Calculated properties

According to PBE, ZrTi2O6 (No. 5) has a calculated smallest direct gap of 3.731 eV.